Computed values

uncovered W(110) compared with a NH<sub>2</sub>/NH<sub>3</sub> (3:1)-terminated AlN(0001) surface, one group per top Al atom, initial uptake of tetrakis(dimethylamido)hafnium after the inhibitor aniline (100 Pa; a full layer wherever it stays), precursor pressure at the surface 10 Pa | transition-state theory on rev-vdW-DF2//r2SCAN+rVV10 (no better than guessing on published processes) (remark: this method missed its lab check on sticking probabilities; first steps on ideal surfaces, not a film's selectivity; this approach missed its lab check on selectivity; uptake on W(110) is rough) | log10 of the relative uptake rate on W(110) versus AlN at 150 °C: 5.1 | log10 of the relative uptake rate on W(110) versus AlN at 250 °C: 3.7 | log10 of the relative uptake rate on W(110) versus AlN at 350 °C: 2.7